Simulation summary

| formula | case | theory | remark | result |
|---|---|---|---|---|
| Pt substituting for Ni at the NiGe(001)/Ge(001) interface | 1.03×10¹⁴ per cm² | hybrid DFT (HSE06) | the Fermi level reaches a band edge; a coarse k-mesh; an idealized interface; the same calculation in r2SCAN failed its lab check | n-SBH shift relative to the undoped interface -0.01 eV |
| interface between amorphous Si0.6Y0.4O1.8 and 3C-SiC | - | dielectric-dependent PBE0 | a learned potential made the glass; this method failed its lab check | calculated Eg,ins 7.608 eV |
| cubic BaNbO3(100)/C49 ZrSi2(010) | - | r²SCAN+rVV10 | - | work of interfacial separation 2.46 J/m2; d_min (film–substrate) 2.17 angstrom |
| tetragonal TeO2(110)/trigonal ZrSe2(0001) | - | r²SCAN+rVV10 | - | work of interfacial separation 0.20 J/m2; d_min (film–substrate) 3.30 angstrom |
| V3Si/Si(111) stack, with interfacial Au | - | r²SCAN with HSE06 band edges | this method failed its lab check | φBn 0.38 eV; φBp 0.74 eV |
| AlSb/InAlSb (In fraction 0.3125) heterojunction, (001) orientation, at the in-plane lattice constant of AlSb | - | HSE06 with spin–orbit coupling | - | conduction-band edge of In0.3125Al0.6875Sb above that of AlSb -0.002 eV; valence-band edge of AlSb above that of In0.3125Al0.6875Sb -0.234 eV; calculated bandgap of AlSb 1.543 eV; calculated bandgap of In0.3125Al0.6875Sb 1.307 eV |
| Hg0.375Cd0.5Mg0.125S0.1875Se0.25Te0.5625/Hg0.0625Cd0.9375S0.125Se0.5625Te0.3125 heterojunction, (110) orientation, at the in-plane lattice constant of ZnTe | - | HSE06 with spin–orbit coupling | - | conduction-band edge of Hg0.0625Cd0.9375S0.125Se0.5625Te0.3125 above that of Hg0.375Cd0.5Mg0.125S0.1875Se0.25Te0.5625 0.002 eV; valence-band edge of Hg0.375Cd0.5Mg0.125S0.1875Se0.25Te0.5625 above that of Hg0.0625Cd0.9375S0.125Se0.5625Te0.3125 0.224 eV; calculated bandgap of Hg0.375Cd0.5Mg0.125S0.1875Se0.25Te0.5625 0.790 eV; calculated bandgap of Hg0.0625Cd0.9375S0.125Se0.5625Te0.3125 1.016 eV |
| ZrSSe/WTeS van der Waals heterostructure | - | r²SCAN+rVV10 with HSE06 band edges | this method failed a lab check: barrier for holes | valence-band edge of WTeS above that of ZrSSe 0.268 eV |
| Mo3S4/β-Ga2O3(001) stack | - | DFT (r2SCAN) | - | interfacial energy 1.03 J/m2 |
| InSb/InAs0.125P0.0625Sb0.8125 heterojunction, (001) orientation, at the in-plane lattice constant of InSb | - | HSE06 with spin–orbit coupling | a layer has next to no gap | conduction-band edge of InAs0.125P0.0625Sb0.8125 above that of InSb -0.203 eV; valence-band edge of InSb above that of InAs0.125P0.0625Sb0.8125 0.021 eV; calculated bandgap of InSb 0.077 eV; calculated bandgap of InAs0.125P0.0625Sb0.8125 -0.104 eV |
| Chevrel-phase Mo3Te4(01-12)/c-BN(110) | - | r²SCAN+rVV10 | this method failed a lab check: work of separation | work of interfacial separation 0.24 J/m2 |
| crystalline V3W on an amorphous ZrO2 substrate, interfacial oxygen 2 nm⁻² | - | r²SCAN with HSE06 band edges | a learned potential made the glass; doubtful | φBp 4.033 eV |
| Ti2Pd3/6H-SiC(0001) stack | - | DFT (r2SCAN) | - | interfacial energy 1.39 J/m2 |
| tetragonal FePt(100)/fluorite-type NiSi2(110) | - | r²SCAN+rVV10 | - | work of interfacial separation 4.09 J/m2; d_min (film–substrate) 2.51 angstrom; contact potential difference (CPD) 0.03 eV |
| rock-salt LaBi(100)/orthorhombic CsCuO(010) Schottky contact | - | r²SCAN+rVV10 with HSE06 band edges | this method failed a lab check: a barrier's change between two metals on one substrate | φBn 0.09 eV; φBp 2.10 eV |
| tetragonal ZrSiS(001)/tetragonal Ca4As2O(001) Schottky contact | - | r²SCAN+rVV10 with HSE06 band edges | this method failed a lab check: a barrier's change between two metals on one substrate | φBn 1.60 eV; φBp 0.26 eV |
| Pt(110) contact on β-Ga2O3(100) with Ga replaced by Mg at the interface | 1.89×10¹⁴ per cm² | hybrid DFT (HSE06) | a lone dopant may differ; an idealized interface; the same calculation in r2SCAN failed its lab check on Si and Ge | substitutional site energy on the Ga site in the fourth atomic layer of β-Ga2O3, relative to the main interface site 0.89 eV; energy of the dopant on an Ga site in the first atomic layer of beta-Ga2O3, measured from the main interface site 0.00 eV |
| Pd(001) contact on GaN(0001) with N replaced by Se at the interface | 1.42×10¹⁴ per cm² | hybrid DFT (HSE06) | the reference site may not be converged; a lone dopant may differ; an idealized interface; the same calculation in r2SCAN failed its lab check on Si and Ge | interface segregation energy with respect to a bulk-like site in GaN -2.59 eV |
| hexagonal Zr(10-10)/trigonal Li2ZrF6(10-11) Schottky contact | - | r²SCAN+rVV10 with HSE06 band edges | this method failed a lab check: a barrier's change between two metals on one substrate | φBn 0.87 eV; φBp 8.11 eV |
| NiSi on AlGaN2(10-10) | - | r²SCAN with HSE06 band edges | this method failed its lab check | φBn 1.39 eV; φBp 2.79 eV |
| interface between amorphous Zr0.6La0.4O1.1N0.47 and GaN | - | dielectric-dependent PBE0 | a learned potential made the glass | calculated Eg,ins 4.008 eV |
| C2/c MgGeO3(010) on Cmcm InVO4(001) | - | r²SCAN+rVV10 with HSE06 band edges | - | valence-band edge of MgGeO3 above that of InVO4 0.93 eV; conduction-band edge of MgGeO3 above that of InVO4 0.87 eV |
| hexagonal Pt2Si3(10-10)/tetragonal Pb2ZrTiO6(110) [perovskite (100)] | - | r²SCAN+rVV10 | - | d_min (film–substrate) 1.68 angstrom; interface dipole 1.39 eV |
| trigonal CaMg2As2(10-11)/phase III KNO3(11-20) | - | r²SCAN+rVV10 | - | work of interfacial separation 0.47 J/m2; d_min (film–substrate) 2.11 angstrom; interface dipole 0.81 eV |